First-principles data

crystal & space group & system & method & remark & minimum H-Ta distance [Å] & H offset from the closest perfect-lattice N position (a vacancy) [Å] \\
\hline
Ta5N6 & P63/mcm & bound H–vacancy pair, with the vacancy on the N site,, H coordinated by 4 Ta & r²SCAN & the real crystal is probably full of vacancies, unlike this ideal one & 1.91 & 0.69 \\